rev-vdW-DF2 gives cyclo[C(C(CH2)2)CCHC(CH3)CHCH](ads) + O(ads) → cyclo[C(C(CH)(CH2))CCHC(CH3)CHCH](ads) + OH(ads) on Ru(10-15) a C-H distance in the transition state (breaking bond) of 1.39 Å, a H-O distance in the transition state (forming bond) of 1.25 Å, a magnitude of the transition state's imaginary frequency (rigid slab) of 1543 cm-1, a net Bader charge on the adsorbate in the transition state of -1.78 e and a zero-point correction to the forward barrier of -0.16 eV.